First-principles data

| compound | symmetry | method | result |
|---|---|---|---|
| MgHfCo2 | Fm-3m | r2SCAN | sizes of spin moments (with spin-orbit coupling, Co) 1.20 μB |
| Ba2Pt4Zn3Ga | P-4m2 | r2SCAN | formation energy -0.74 eV per atom |
| Rb2KAcF8 | I-4m2 | HSE06 | sizes of the largest moments within atomic spheres (F) 0.27 μB |
| Zr3CrCo8 | R3m | r2SCAN | log moment slope with log volume 1.29; hydrostatic bulk modulus 162 GPa |
| AgCoF3 | R-3c | r2SCAN+U | electrons per atom (filled shells, Ag 4d) 10; band centre from the valence band top (filled shells, Ag 4d) -0.88 eV; electrons per atom (filled shells, Co 3d) 7.1; band centre from the valence band top (filled shells, Co 3d) -2.25 eV; electrons per atom (filled shells, F 2p) 5.7; band centre from the valence band top (filled shells, F 2p) -4.16 eV |
| C19H15O2P | P-1 | r2SCAN+rVV10 | mean Bader basin volume (C) 10.9 Å³; mean Bader basin volume (H) 6.4 Å³; mean Bader basin volume (P) 16.3 Å³; mean Bader basin volume (O) 16.6 Å³ |
| VW8Mo4 | R-3m | r2SCAN | interband ε2 (3 eV) 23; interband ε2 (5 eV) 24 |
| LaSc3Pt2 | Pmc21 | r2SCAN | electrons per atom (filled shells, La 5d) 2.5; band centre from the Fermi level (filled shells, La 5d) -2.05 eV; electrons per atom (filled shells, La 4f) 0.2; band centre from the Fermi level (filled shells, La 4f) -2.07 eV; electrons per atom (filled shells, Sc 3d) 1.8; band centre from the Fermi level (filled shells, Sc 3d) -1.89 eV |
| SrNi6Si4 | P-6m2 | r2SCAN | reflectance (450 nm) 42 %; reflectance (550 nm) 52 %; reflectance (633 nm) 51 %; reflectance (650 nm) 51 % |
| La7PBr12 | R-3 | r2SCAN+rVV10 | formation energy -2.07 eV per atom |
| C14H10O2N2Br2 | P-1 | r2SCAN+rVV10 | electron mass (at 10° from [01−1]) 0.64 m_e; electron mass (at 15° from [011]) 6.0 m_e |
| Na2TiPoO6 | R3 | r2SCAN shifted to the HSE06 gap | onset of direct absorption at 1 per μm 2.89 eV; calculated onset above band gap 0.04 eV; onset of direct absorption at 10 per μm 3.39 eV; direct absorption at 589 nm 0.00 per μm; efficiency of an ideal solar cell 0.5 μm thick by direct absorption 5.7 % |
| BaIn(BO3)F2 | P63/m | r2SCAN | energy above hull 66 meV/atom; cohesive energy 5.55 eV/atom; density 5.44 g/cm³ |
| KLaHg2Cl8 | P-1 | r2SCAN+rVV10 | volume 29.9 Å³ per atom |
| Mg3Pd12In | P4/mmm | r2SCAN | formation energy -0.46 eV per atom |
| SrAl4 | I4/mmm | r2SCAN | nearest neighbours (Al–Al) 2.62 Å; nearest neighbours (Sr–Al) 3.41 Å |
| Ba2Cu2GaF12 | P-1 | r2SCAN | net magnetic moment 0.00 μB per atom |
| Ag8TiS6 | Pmn21 | r2SCAN | formation energy -0.40 eV per atom |
| Au(SeH)Se | C2/m | r2SCAN+rVV10 | formation energy -0.01 eV per atom |
| TiPd9Sn2 | P4/mmm | r2SCAN | absorption of a small sphere in water (400 to 700 nm) 11 μm²/μm³; absorption of a small sphere in water (700 to 1350 nm) 2.8 μm²/μm³ |
| NbCoRuGa | F-43m | r2SCAN | bulk modulus 216 GPa |
| Rb2NaBiBr6 | P21/c | r2SCAN+rVV10 | calculated least direct gap 3.81 eV; calculated band gap with spin-orbit coupling 2.78 eV |
| YbAlPO | Pmc21 | r2SCAN | mean Bader basin volume (Yb) 17.3 Å³; mean Bader basin volume (Al) 4.9 Å³; mean Bader basin volume (P) 36.2 Å³; mean Bader basin volume (O) 16.1 Å³ |
| FeIr3 | P63/mmc | r2SCAN | states at the Fermi level 0.78 per eV per atom |
| Na2CdCoO4 | I-4 | r2SCAN+U | mean spins with what they induce (Co) 3 μB |
| La2Ru2Ga2C | C2/m | r2SCAN | states at the Fermi level per eV per atom of its element (La 5d) 0.51; states at the Fermi level per eV per atom of its element (La 4f) 0.056; states at the Fermi level per eV per atom of its element (Ru 4d) 0.41; states at the Fermi level per eV per atom of its element (Ga 4s) 0.025; states at the Fermi level per eV per atom of its element (Ga 4p) 0.34; states at the Fermi level per eV per atom of its element (C 2p) 0.19 |
| NaPb2IO6 | P21/c | r2SCAN shifted to the HSE06 gap with spin–orbit coupling | refractive index at 589 nm (nearly perpendicular to the bc plane) 2.20; refractive index at 589 nm (at 3° from c) 2.21; refractive index at 589 nm (along b) 2.24 |
| Co2Ni7Pt2 | C2/m | r2SCAN | site moments (Co) 2.05 μB; site moments (Pt) 0.33 μB |
| ScNi2In | P63/mmc | r2SCAN | reflectance (450 nm) 44 %; reflectance (550 nm) 45 %; reflectance (633 nm) 48 %; reflectance (650 nm) 49 % |
| MgV2O4 | Pbcm | r2SCAN+U shifted to the HSE06 gap | calculated onset above band gap 0.11 eV; onset of direct absorption at 10 per μm 2.88 eV; direct absorption at 589 nm 0.00 per μm; efficiency of an ideal solar cell 0.5 μm thick by direct absorption 6.9 % |
| LaIn2Bi | P4/mmm | r2SCAN+rVV10 | formation energy -0.63 eV per atom |
| Ti2VTe6 | C2/m | r2SCAN+rVV10 | sizes of spin moments (with spin-orbit coupling, V) 1.78 μB |